an antipolar o-Hf$_{0.5}$Zr$_{0.5}$O$_2$ (100) film (Pbca, freestanding, 6 cation layers thick) (indexed on a 10.0 × 5.2 × 5.1 Å cell, Hf and Zr in alternate planes, with 1 NH3 taken up on each face per 27 Å² cell) was studied in HSE06 on r2SCAN+rVV10 geometries (remark: not checked against measurements; the bare film is only metastable), where its energy change from the bare film (per NH3 taken up, negative if favorable) equals -1.353 eV.

a polar o-phase (Pca21) ZrO$_2$ (010) film with 6 layers of metal ions and vacuum on both sides (polar axis c, with 1 × (O replaced by 2 F) on each face per 27 Å² cell) was studied in r2SCAN+rVV10 (remark: not checked against measurements; the bare film is only metastable), where its energy change from the bare film (per O replaced by 2 F, taking up HF and giving off H2O, negative if favorable) equals -2.668 eV and its change in ionisation energy from the bare film (from the bulk band edge, mean of both faces) equals 1.21 eV.